According to r2SCAN-D4//ωB97X-D3(BJ), the gas-phase ion-pair formation e⁻ + Pd(NH2)(acac) → Pd(NH2)⁺ + acac⁻ + e⁻ (acac: acetylacetonato) (remark: not checked against measurements) has a thermochemical threshold at 0 K of 8.30 eV.
According to B2GP-PLYP-D3(BJ)//ωB97X-D3(BJ), the gas-phase dissociative ionization e⁻ + ScCp2(SH) → ScCp(SH)⁺ + Cp + 2 e⁻ (remark: not checked against measurements) has a thermochemical threshold at 0 K of 10.47 eV.
At the ωB97M-V//ωB97X-D3(BJ) level, the gas-phase ion-pair formation e⁻ + AsH(NEt2)2 → AsH(NEt2)⁻ + NEt2⁺ (rearranged) + e⁻ (remark: not checked against measurements) shows a thermochemical threshold at 0 K of 6.36 eV.
According to B2GP-PLYP-D3(BJ)//ωB97X-D3(BJ), the gas-phase ion-pair formation e⁻ + SbCl3(NHMe2) → SbCl2(NHMe2)⁺ + Cl⁻ + e⁻ (remark: not checked against measurements) has a thermochemical threshold at 0 K of 5.99 eV.
At the r2SCAN-D4//ωB97X-D3(BJ) level, the gas-phase dissociative ionization e⁻ + GaMe(NMe2) → GaMe + NMe2⁺ (rearranged) + 2 e⁻ (remark: not checked against measurements) shows a thermochemical threshold at 0 K of 7.58 eV.
At the CCSD(T)//ωB97X-D3(BJ) level, the gas-phase dissociative electron attachment e⁻ + AlMe3(py) → AlMe2(py) + CH3⁻ (py: pyridine) (remark: not checked against measurements) shows a thermochemical threshold at 0 K of 3.10 eV.
At the r2SCAN-D4//ωB97X-D3(BJ) level, the gas-phase dissociative ionization e⁻ + Ge(NH2)(dmamp) → Ge(dmamp) + NH2⁺ + 2 e⁻ (dmamp: 1-dimethylamino-2-methyl-2-propoxo) (remark: not checked against measurements) shows a thermochemical threshold at 0 K of 14.40 eV.
According to B2GP-PLYP-D3(BJ)//ωB97X-D3(BJ), the gas-phase dissociative electron attachment e⁻ + Ti(CH2tBu)Cl3 → Ti(CH2tBu)Cl2 + Cl⁻ (remark: not checked against measurements) has a thermochemical threshold at 0 K of 0.88 eV.
At the ωB97M-V//ωB97X-D3(BJ) level, the NiPr2⁻ + MgCl fragmentation channel in DEA to gaseous MgCl(NiPr2) (remark: not checked against measurements) shows a thermochemical threshold at 0 K of 2.39 eV.
At the PBE0-D3(BJ)//ωB97X-D3(BJ) level, the gas-phase dissociative ionization e⁻ + Ni(OH)(dmamp) → Ni(OH)⁺ + dmamp + 2 e⁻ (dmamp: 1-dimethylamino-2-methyl-2-propoxo) (remark: not checked against measurements) shows a thermochemical threshold at 0 K of 12.63 eV.
At the CCSD(T)//ωB97X-D3(BJ) level, the gas-phase dissociative electron attachment e⁻ + SeMe(OtBu) → Se(OtBu) + CH3⁻ (remark: not checked against measurements) shows a thermochemical threshold at 0 K of 2.46 eV.
At the B2GP-PLYP-D3(BJ)//ωB97X-D3(BJ) level, the gas-phase ion-pair formation e⁻ + S(NHMe)(NEtMe) → S(NHMe)⁻ + NEtMe⁺ (rearranged) + e⁻ (remark: not checked against measurements) shows a thermochemical threshold at 0 K of 6.20 eV.